Computed values

Crystal, Symmetry, System, Functional, Remark, Result
HfZrO4, #4, "Pb_{Zr} defect, alloy with ordered site occupancies", r2SCAN with HSE06 band edges, a further charge may be stable, q_max (stable charge states) 0.00 e; lowest value of q among the stable charge states -2 e
the gas-phase reaction Zn(C2H5)2 → ZnH(C2H5) + C2H4, -, -, transition-state theory on ωB97M-V//PBE0-D3(BJ) with Lindemann falloff, this method missed its lab check on main-group rates, log10 of the rate constant in s⁻¹ at 300 °C in 100 Pa of N2 -4.8
bixbyite Y2O3, -, "(v_{O}–Ge_{Y}) defect complex, charge 0, spin 1/2, on the Y site with 6 O at a mean 2.28 Å, about C1 symmetry, nucleus: Y with 5 O at 2.21 to 2.30 Å, 3.79 Å from the atom with the most spin", HSE06, this charge is never the stable one, spin-up minus spin-down electron count in the atom's Voronoi cell 0.155 electrons; Ns↑ − Ns↓ in the atom's PAW sphere 0.011 electrons; l = 1 component of the spin population in the atom's PAW sphere 0.034 electrons; d-orbital spin population in the atom's PAW sphere 0.035 electrons; atomic f spin population ρf (PAW sphere) 0.002 electrons
rhombohedral LaAlO3, R-3c, Mg on Al's site, HSE06, r2SCAN misplaces the host's 4f levels; a lower state may be missing; a charge may not be stable; the carriers may be the host's own; the host's gap may be too narrow; not checked against measurements, (+1/0) CTL above the VBM 0.35 eV; (+1/0) CTL below the CBM 5.13 eV
gaseous As(NH2)(OtBu)2, -, name: aminobis(tert-butoxy)arsine, PBE0-D3(BJ)//ωB97X-D3(BJ), not checked against measurements, VIE 8.47 eV; IE_ad 7.94 eV
Si vacancy decorated with 2 H near the a-SiO2/a-InGaZnO4 heterointerface, -, "within non-crystalline SiO2, 1.8 Å from interface no. 1", r2SCAN, one site in one model; includes a wider rearrangement of the stack; an unsure charge correction; not checked against measurements, "total energy gain from adding 2 free H atoms, charge state -2 throughout 9.33 eV; Eb relative to 2 free H atoms (positive if bound), EF at the CBM of a-InGaZnO4 9.12 eV"
O interstitial near the SiO2/4H-SiC(11-20) interface, -, "1.7 Å from interface 1 on the a-SiO2 side, q = 0: 1 O + 1 Si neighbours, q = -2: 2 Si neighbours", HSE06, one site in one model; its rebonding leaves an atom further out short of a bond; its depth differs with its charge; this method missed its lab check, "ε(-1/-2) − E_VBM, a-SiO2 4.20 eV; CTL (-1/-2) depth below the a-SiO2 CBM 3.27 eV"
Al(C2H5)2(dmap) adsorbed on Al-terminated NiAl(100), -, dmap: 1-dimethylamino-2-propoxide, r2SCAN+rVV10//rev-vdW-DF2, the same calculation in rev-vdW-DF2 missed its lab check, "binding energy to the surface (negative if bound) -2.51 eV; formation energy referenced to solid Al and gas-phase CH4, H2O, NH3 and H2 4.06 eV"
a bilayer of SnSSe (S-Sn-Se from the bottom) on ZrSe2 sliding from AbC AcB to AbC BaC stacking, -, "sites lettered from the bottom, anions in capitals, strained to a common lattice", HSE06-D3(BJ) on r2SCAN+rVV10 geometries, not checked against measurements, "change in the vacuum-to-vacuum electric potential difference, top minus bottom -89.3 mV; magnitude of ΔP_2D/2 on switching (out-of-plane dipole per unit area) 0.396 pC/m"
decomposition of surface-bound RuH2(PF3)4 to surface-bound RuH(PF3)4 and H on Al-terminated RuAl(100) bearing an H precoverage of 13.6 per nm², -, supercell area of 1.61 nm², r2SCAN+rVV10//rev-vdW-DF2, "the same calculation in rev-vdW-DF2 missed its lab check on clean surfaces' barriers; an adsorbed state may be short-lived; it may split as it lands; only an estimate, as no saddle converged", activation energy (Ea) relative to the adsorbed reactant state 0.32 eV
"Pt(MeCp)Me3 adsorbed on bare TiN(111), ending in Ti", -, "coverage 1.08 per nm², reacted: split into PtC8H11 (on Ti), 2 × H (on Ti) and CH3 (on Ti), 4 Pt-C and 2 C-H bonds opened", r2SCAN+rVV10, this method missed its lab check; the slab's magnetism is unchecked; the slab's magnetism is probably much exaggerated; other products may be lower, adsorption energy of the reacted state relative to the gas-phase molecule (negative if exothermic) -10.29 eV
ZnSe (F-43m) at a substitutional I doping level of 6.9×10²⁰ cm⁻³ (Se-site dopant fraction x = 3.12%), -, "periodic charge-neutral doping, pristine r2SCAN lattice constants, SOC not included", HSE06 on r2SCAN geometries, not checked against measurements; the sampled k-points may miss some valleys, Fermi energy measured from the bottom of the conduction band 1.202 eV
hexagonal La2O3, #164, "(O_{i}–Ge_{La}) defect complex, charge -1, C1 but nearly Cs symmetry, local vibrational mode: the highest of 5, mainly a stretch of Ge-O", r2SCAN, "its lab check passed, but had no case like this; the structure may be metastable in r2SCAN; the structure changed as it relaxed", vibrational frequency in the harmonic approximation 778 cm⁻¹; harmonic vibrational frequency with ¹⁸O substituted for ¹⁶O at the defect O atom 742 cm⁻¹
aqueous oxidation of the Si-Sb bond of SiH2(OH)-SbH2 (a cluster model of antimony-doped silicon) by ClO⁻, -, "single-step oxidation in 1 M etchant, 3 extra water molecules treated explicitly", ωB97M-V/SMD//B3LYP-D4, this method missed its lab check, "Gibbs free energy of the reactant complex relative to the separated reactants at 25 °C 21.0 kJ mol⁻¹; Gibbs energy of the transition state relative to the separated reactants (Si-O forms, Sb-O forms, Si-Sb breaks and O-Cl breaks, 25 °C) 35.6 kJ/mol; Gibbs free energy of the product complex relative to the separated reactants at 25 °C -386.5 kJ mol⁻¹"
P vacancy near the pseudomorphic In0.5Ga0.5P/GaAs(001) interface, -, "3.5 Å into the In0.5Ga0.5P from interface 1, at a site bonded to 2 Ga + 2 In, Fermi level at the VBM of GaAs, against black P", HISS, one site in one model; not checked against measurements, E_f (q = +1) 2.35 eV; E_f (q = 0) 3.40 eV; E_f (q = -1) 4.60 eV
wurtzite BeO, P63mc, "B on Be's site next to Li on Be's site, in its lowest form at each charge", DD-r2SCAN, the pair may not be bound; not checked against measurements, "algebraically smallest eigenvalue of Pij, the elastic dipole tensor, in the -2 charge state with EF at the valence-band edge (positive if the crystal expands) 4.7 eV; P2 (principal elastic dipole components ordered P1 ≤ P2 ≤ P3, positive = expansive), q = -2, EF = E_VBM 16.6 eV; maximum eigenvalue of the elastic dipole tensor Pij for q = -2 and EF = E_VBM (positive = expansive) 28.1 eV"